DFT results

single Cd impurity atom in fluorosilicate glass (FSG) (SiOF) with 7% F, charge 0, mean over cells | r2SCAN (remark: not checked against measurements; the glass is a bond-switching model) | overall barrier to travel 10 Å from the most stable position 1.40 eV
added K atom in a-La₂O₃, charge +1, mean over cells | r2SCAN+rVV10 on r2SCAN geometries (remark: not checked against measurements; a learned potential made the glass; a lower path may be missing; a saddle is unconfirmed) | overall barrier to travel 10 Å from the most stable position 3.07 eV
interstitial Zn in a-C:H (36 at.% H), charge 0, mean over cells | r2SCAN (remark: not checked against measurements; the glass is a bond-switching model; a lower path may be missing) | overall barrier to travel 10 Å from the most stable position 2.10 eV
interstitial Li atom in borosilicate glass with a B:Si ratio of 4:15, charge +1, mean over cells | HSE06 on r2SCAN geometries (remark: not checked against measurements; the glass is a bond-switching model) | overall barrier to travel 10 Å from the most stable position 0.67 eV
one additional Zn atom in an amorphous SiOₓ network with x = 1.75, charge 0, mean over cells | r2SCAN+rVV10 on r2SCAN geometries (remark: not checked against measurements; the glass is a bond-switching model) | overall barrier to travel 10 Å from the most stable position 1.12 eV
interstitial La in organosilicate glass (SiCOH) where methyl groups number one-third of the Si atoms, charge +1, mean over cells | r2SCAN (remark: not checked against measurements; the glass is a bond-switching model; a lower path may be missing) | overall barrier to travel 10 Å from the most stable position 3.01 eV
added Rh atom in a-HfO₂, charge +1, mean over cells | r2SCAN (remark: not checked against measurements; a learned potential made the glass; an electronic state is unsure; a lower path may be missing) | overall barrier to travel 10 Å from the most stable position 3.31 eV
added Bi atom in a-SiCN:H (H content 39 at.%), charge 0, mean over cells | DD-PBE0 on r2SCAN geometries (remark: not checked against measurements; the glass is a bond-switching model; an electronic state is unsure) | overall barrier to travel 10 Å from the most stable position 2.19 eV
added Li atom in a-Al₂SiO₅, charge +1, mean over cells | r2SCAN+rVV10 on r2SCAN geometries (remark: not checked against measurements; a learned potential made the glass) | overall barrier to travel 10 Å from the most stable position 1.45 eV
single interstitial Cu atom in a-SiBCN:H with 8% H, charge +1, mean over cells | HSE06 on r2SCAN geometries (remark: not checked against measurements; the glass is a bond-switching model; the guest binds to a flaw of the glass in some cells; may be too low, as a lower state was found) | overall barrier to travel 10 Å from the most stable position 1.69 eV
added K atom in a-Al₂O₃, charge +1, mean over cells | DD-PBE0 on r2SCAN geometries (remark: not checked against measurements; a learned potential made the glass; a lower path may be missing) | overall barrier to travel 10 Å from the most stable position 4.05 eV
an extra Cs atom in hydrogenated amorphous silicon nitride (SiN:H) with 20% H, charge +1, mean over cells | r2SCAN (remark: not checked against measurements; the glass is a bond-switching model; the guest binds to a flaw of the glass in some cells) | overall barrier to travel 10 Å from the most stable position 5.12 eV